DFT results

GGA-PBEsol run on alpha-cristobalite SiO₂ (101) surface carrying 4.9 × 10¹⁴ single silanols/cm², band of the symmetric Mo-Cl stretch of Cl bonded to Mo (one mode per cell) at the reacting site before the step O-MoCl4* + AlEt3 → O-MoEtCl3* + AlEt2Cl (earlier: MoCl5 binds at O-H and loses Cl as HCl), cell area 1.6 nm² finished: mean bond distance of the stretching bonds = 2.244 angstrom